Calculated properties

r2SCAN meta-GGA predicts that zinc- and titanium-codoped wurtzite GaN, with 16.7% and 16.7% of cation sites occupied, respectively (biaxially strained (0%) (0001) film, single Ga₃₂Zn₈Ti₈N₄₈ SQS, coherent polarization reversal through the layered hexagonal phase) (remark: not checked against measurements) has an energy barrier to polarisation reversal, ΔEb of 407.9 meV per formula unit, an energy offset of the reversed-polarization state from the starting state, without dopant migration of -0.2 meV per formula unit and a Ps = ΔP/2 along the c axis of 129.6 μC/cm2.
PBEsol on HSE06 geometries predicts that Ca at the Al position neighboring an interstitial H atom in 2H-AlN (charge -1, spin 1/2, about Cs symmetry, nucleus: N with 4 Al at 1.90 to 1.94 Å, 2.29 Å from the atom with the most spin) (remark: this charge is never the stable one) has a ¹⁴N isotropic hyperfine coupling constant of 8.98 MHz, a nitrogen-14 anisotropic hyperfine parameter (A∥ − a)/2 of 3.10 MHz, a CQ(¹⁴N) of 0.15 MHz and a spin density integrated over the atom's Voronoi cell of 0.060 electrons.
r2SCAN meta-GGA predicts that zinc-blende-type GaN alloyed with Mg and Ge at cation fractions of 12.5% and 12.5%, respectively (fully relaxed, single Ga₃₆Mg₆Ge₆N₄₈ SQS) (remark: not checked against measurements) has a lattice parameter a of 4.514 Å.
HSE06 on r2SCAN geometries gives InSb (F-43m) with N on 6.25% of the Sb sites (9.0×10²⁰ cm⁻³) (periodic array of neutral dopants, at the undoped r2SCAN+rVV10 lattice, no spin-orbit coupling) (remark: not checked against measurements; the doped cell's gap is inverted; the doped cell is a semimetal) a calculated HOMO–LUMO gap of the doped supercell over the sampled k-points of 0.000 eV.
RPBE//rev-vdW-DF2 predicts that the reaction Al(dmap)* → Al* + dmap* on Al-terminated Ni2Al3(10-11) (dmap: 1-dimethylamino-2-propoxide) (remark: this method puts whole depositions too far uphill) has an energy change of the surface reaction, each species adsorbed on its own of -0.24 eV.
r2SCAN+rVV10 predicts that Mn ad-cluster of 3 atoms on Pt(111) (putative global minimum, unreacted with the surface) (remark: this method missed its lab check; the program warned about an electronic state) has an island binding energy per atom with respect to well-separated adatoms (> 0 if bound) of -0.07 eV, a dissociation energy for loss of one atom as an isolated adatom of -0.02 eV and a cohesive energy per atom of the adsorbed cluster, including its bonding to the surface, vs. free atoms (positive = bound) of 4.21 eV.
r2SCAN+rVV10//rev-vdW-DF2 gives the loss of one H atom from adsorbed H₂O to the Ru(0001) surface, leaving OH* and H*, at a CH₂CHCH₂ precoverage of 2.9 per nm² (1.02 nm² surface supercell) (remark: the same calculation in rev-vdW-DF2 missed its lab check on clean surfaces' barriers; it binds differently on the clean surface) a change in transition-state energy from the clean surface, with both energies relative to the gas of -0.08 eV.
RPBE//r2SCAN+rVV10 gives the reaction N-H* + W(NtBu)2(NMe2)2 → N-W(NtBu)(NHtBu)(NMe2)2* (addition across a double bond) on β-Si₃N₄(0001) with respective NH₂ and NH surface densities of 6.0 and 6.0 nm⁻² (1.50 nm² surface cell) (remark: not checked against measurements) an E_ads before reaction (negative = bound) of 0.56 eV, a final-state energy referenced to the separated reactants of 2.84 eV and a ΔEr (separated reactants → product) at the best site found of 2.40 eV.
r2SCAN meta-GGA gives silicon and titanium co-doped tetragonal-phase HfO₂ (P42/nmc), at 6.25% and 6.25% of cation sites, respectively (fully relaxed, single Hf₂₈Si₂Ti₂O₆₄ SQS) (remark: the same calculation in r2SCAN+rVV10 missed its lab check; the polar phase is strongly distorted; the tetragonal cell is distorted, and is tetragonal only on average) an energy relative to the polar orthorhombic Pca2_1 phase of -20.8 meV per formula unit.
r2SCAN+rVV10 gives the band of the Si-Si stretch of Si bonded to C, two Cl and Si (mixed with the symmetric Si-Cl stretch of Cl bonded to Si; motion of the slab's own bonds; one mode per cell) at the reacting site after the step Si-H* + Si(nPr)Cl3 → Si-Si(nPr)Cl2* + HCl on H/Si(100)-(2×1) at 1 ML coverage (one H on each dimerized Si) (1.2 nm² supercell) (remark: not checked against measurements; the product may have lower forms) an IR intensity per cell with the field normal to the surface of 0.4 km/mol.
r2SCAN-D4//ωB97X-D3(BJ) gives the product-side complex in the gas-phase protolytic ligand exchange WH(O)₂Cl + H₂ → WH₂(O)₂ + HCl (singlet spin state) (remark: not checked against measurements) an enthalpy relative to the separated reactants at 298 K of 121.3 kJ/mol.
PBEsol on r2SCAN+rVV10 geometries gives the TiN/o-Hf₀.₅Zr₀.₅O₂/TiN stack in short circuit ((001)-oriented Pca2_1 film, Ti-terminated (111) electrodes) (ordered-alloy film 8 cation planes thick, rock-salt TiN strained to match it, abrupt single-domain model, polarization from the cubic fluorite reference, top interface with Ru taking the metal sites of the electrode's first plane, P pointing toward the top interface) (remark: the same calculation in HSE06 missed its lab check) an EC − EF at the interface that the polarisation points away from of 0.94 eV, an electron Schottky barrier height with polarization pointing toward the interface of 2.39 eV, an EF − EV at the interface that the polarisation points away from of 3.16 eV and a hole barrier Φh at the interface with positive bound polarization charge of 1.71 eV.
r2SCAN on r2SCAN+rVV10 geometries gives a C atom (bonded to 3 H and C) of intact adsorbed BuPO3H2 on bare Mo(110) (coverage 0.65 per nm²) a C Bader charge (ground state) of 0.03 e, a Bader charge of C with the core hole (hole charge included) of -1.12 e and a ΔN_Bader of the adsorbate (core-hole state minus ground state, overestimates charge transfer) of 0.30.
DD-PBE0 gives interstitial H in amorphous In2O3 (in cells of 150 atoms) (structure 2, 150 atoms per cell, EF = EC, μ = ½E(H₂)) (remark: a learned potential made the glass; not checked against measurements) a formation energy of the most favorable site in the +1 charge state of -1.57 eV, a formation energy at the most stable site in charge state -1 (hydride only at charge -1) of 0.92 eV and a lowest formation energy over all sites for a hydroxyl next to two trapped electrons at charge -1 of 0.67 eV.
HSE06 hybrid DFT gives an interstitial Fe atom in m-HfO₂ (μ_tot(q = +1) = 3 μB, μ_tot(q = 0) = 2 μB) a mass-weighted displacement ΔQ between charge states +1 and 0 of 7.84 amu^½ Å and a maximum displacement of any atom between the q = +1 and q = 0 geometries of 0.94 Å.
rev-vdW-DF2 predicts that Co(acac)2 adsorbed on Co/Si-terminated CoSi(100) precovered with 2.6 N(CH3)2 per nm² (1.56 nm² cell, acac: acetylacetonate) has a longest carbon-oxygen bond length in the adsorbate of 1.43 Å.
r2SCAN+rVV10 gives the band of the Zr-O stretch of OH bonded to Hf and Zr (one mode per cell) at the reacting site after the step O-HfCl3* + H2O → O-HfCl2(OH)* + HCl (earlier: HfCl4 binds at O-H and loses Cl as HCl) on hydroxylated (1̄11) surface of monoclinic ZrO₂ with 4.5 bridging OH groups per nm² (1.3 nm² supercell) (remark: not checked against measurements; the product may have lower forms; less sure, as it couples to atoms that were held) an IR intensity per cell with the field normal to the surface of 11 km/mol.
r2SCAN on HSE06 geometries gives Cl on C's site next to Sc on Si's site in 4H-SiC [P63mc] (4H polytype, charge +1, spin 1/2, on the quasi-cubic site of C and the quasi-cubic site of Si, about Cs symmetry, nucleus: Sc with 4 C at 2.06 to 2.36 Å and 1 Cl at 2.49 Å, part of the defect, 4.11 Å from the atom with the most spin) (remark: not checked against measurements) a nuclear quadrupole coupling constant of ⁴⁵Sc of -42.4 MHz.
PBEsol ΔSCF on r2SCAN+rVV10 geometries gives an O atom (bonded to C and Al, and to Ge of the surface) of intact adsorbed AlMe2(OiPr) on bare Ge(100), with buckled dimers (p(2×2)) (coverage 0.78 per nm²) (remark: its lab check passed, but had no case like this) an O 1s binding energy (referenced to the vacuum level of the adsorbate-free surface, calibrated to one measured line) of 536.74 eV.
r2SCAN with half a core hole predicts that an O atom (neighbours Ga at 1.80 Å (which has 4 O), Ga at 1.82 Å (5 O), Zn at 2.09 Å (5 O); 3.04 Å from the defect) at an O vacancy (charge +2; the missing O was bonded to 3 Ga; nearest metals Ga at 2.6 Å, Ga at 2.7 Å, Ga at 2.8 Å, Ga at 3.0 Å and Ga at 3.4 Å) in non-crystalline Ga-Zn oxide of metal composition Ga:Zn = 5:1 (remark: such values missed their lab check; a learned potential made the glass) has a shift in the O K-edge absorption threshold with respect to the same atom without the defect of -0.27 eV and an O K-edge XAS centroid shift vs. the same atom in the defect-free structure of 0.32 eV.
HSE06 hybrid DFT predicts that Ba at the Hf position in ZrHfO₄ [P2₁] (alloy with ordered site occupancies) (remark: the host's gap may be too narrow) has a (0/2-) charge transition level above the VBM of 1.61 eV and a (0/2-) charge transition level below the CBM of 4.13 eV.
PBEsol on HSE06 geometries predicts that Mg on Al's site next to Y on Al's site in α-Al2O3 [R-3c] (charge 0, spin 1/2, about C1 symmetry, nucleus: Al with 6 O at 1.80 to 1.99 Å, 1.97 Å from the atom with the most spin) has a spin density integrated over the atom's Voronoi cell of -0.005 electrons.
PBE0-D4//rev-vdW-DF2 predicts that solid Y(C13H28N3)3 (C13H28N3 has SMILES CC(C)N=C([N-]C(C)C)N(C(C)C)C(C)C) (molecular crystal, SG P21/c, 4 f.u./primitive cell, hypothetical packing modeled on the Ce analog) (remark: the same calculation in rev-vdW-DF2 missed its lab check on differences between like compounds) has a sublimation energy excluding zero-point and thermal contributions of 141.3 kJ/mol, a molar enthalpy of sublimation at T = 298 K, taken as the electronic sublimation energy minus 2RT of 136.3 kJ/mol and a D4 dispersion contribution to the static sublimation energy of 179.7 kJ/mol.
ωB97X-D3(BJ) gives the reactant complex of the gas-phase oxidative addition RhCl3 + Si2H6 → Rh(SiH3)2Cl3 (singlet) (remark: a ground state's spin is unsure) an entropy difference ΔS vs. free reactants (298 K, 1 bar) of -171.3 J/(mol K).
r2SCAN meta-GGA gives an H on metal at an O vacancy holding one H (charge +1) in amorphous InGaZnO_x (In/Ga/Zn molar ratio 1/2/1) (remark: such values missed their lab check, which had only other elements; a learned potential made the glass; some sites include a lasting rearrangement of the glass) an unsigned quadrupolar coupling C_Q of the ²H nucleus, average of 24 sites of 0.068 MHz, a minimum magnitude of the ²H quadrupolar coupling constant C_Q over 24 sites of 0.041 MHz, a ²H C_Q magnitude (max. of 24 sites) of 0.089 MHz, a site-to-site variation in the absolute ²H quadrupole coupling constant C_Q (1σ, 24 sites) of 0.013 MHz, a magnitude of the ²H quadrupole coupling constant C_Q (e²qQ/h), mean of 8 sites bonded to 1 Ga of 0.074 MHz and a mean absolute value of C_Q(H-2) over the 3 sites bonded to 1 Ga plus 1 Zn of 0.074 MHz.
ωB97M-V//ωB97X-D3(BJ) gives gaseous Ni(PH2)Cl a spin multiplicity M of the ground electronic state of 3.
r2SCAN meta-GGA gives the H-doped Σ27(115)[11̄0] STGB in fcc Cu (most favorable segregation site, 1 solute per 1.00 nm²) a shortest H–Cu interatomic distance involving the solute of 1.84 Å, a Q_Bader(H solute) of -0.29 e and a H solute Voronoi volume of 6.5 Å^3.
G0W0@ωB97X-D3(BJ)//ωB97X-D3(BJ) gives gaseous CH2Br (name: bromomethyl radical) (remark: not checked against measurements) a binding energy of the occupied level numbered 1 from the HOMO, degenerate sets counted once of 8.8 eV, a binding energy of the occupied level numbered 2 from the HOMO, degenerate sets counted once of 11.0 eV, a binding energy of the occupied level numbered 3 from the HOMO, degenerate sets counted once of 11.5 eV, a binding energy of the occupied level numbered 4 from the HOMO, degenerate sets counted once of 12.6 eV, a binding energy of the occupied level numbered 5 from the HOMO, degenerate sets counted once of 14.2 eV and a binding energy of the occupied level numbered 6 from the HOMO, degenerate sets counted once of 14.5 eV.
HSE06 on r2SCAN geometries gives an O atom (bonded to 2 In and 1 Ga; to 3 In and 1 Ga without the defect; 2.53 Å from the defect) at an O vacancy holding one H (charge +1; as H on metal; the missing O was bonded to 3 In and 1 Ga; nearest metals In at 2.5 Å, In at 2.5 Å, In at 2.7 Å, Ga at 2.7 Å and In at 3.0 Å) in amorphous In-Ga oxide (In:Ga = 1:1) (remark: such values missed their lab check; a learned potential made the glass; includes a lasting rearrangement of the glass) an electric quadrupole coupling constant C_Q of the O-17 nucleus of 3.73 MHz.
HSE06 on r2SCAN geometries gives a Zn atom (bonded to 4 O; 3.13 Å from the defect) at interstitial H (charge +1; as a hydroxyl; nearest metals Zn at 2.4 Å, Zn at 2.6 Å, Zn at 3.1 Å, Ga at 3.1 Å and Zn at 3.1 Å) in amorphous Ga-Zn oxide (Ga:Zn = 1:5) (remark: such values missed their lab check; a learned potential made the glass) a C_Q (e²qQ/h) of ⁶⁷Zn of 23.3 MHz.
optB88-vdW//rev-vdW-DF2 gives SiCl₄(ads) → SiCl₃(ads) + Cl(ads) on tetragonal WSi₂(112) (Si termination, Cl precoverage 4.8 nm⁻²) (1.24 nm² surface supercell) (remark: the same calculation in rev-vdW-DF2 missed its lab check on clean surfaces' barriers; the barrier may be too high, as the path starts above the reactants' lowest state; the surface itself rearranges; the layer rearranges into a higher form than its reference, and a lower one may exist; the clean surface's value is doubtful) a change in transition-state energy from the clean surface, with both energies relative to the gas of 1.33 eV.
DD-r2SCAN predicts that Tc at the Ti position in rutile (TiO₂) (μ_tot(q = +1) = 2 μB, μ_tot(q = 0) = 3 μB) (remark: depends on the cell's size; such barriers missed their lab check, and real ones can be far lower) has an Eb (Marcus), electron capture, q = +1 of 0.37 eV.